r2SCAN run on MoGeO2 (space group No. 12), -2% equibiaxial strain in (010) finished: calculated band gap = 0.00 eV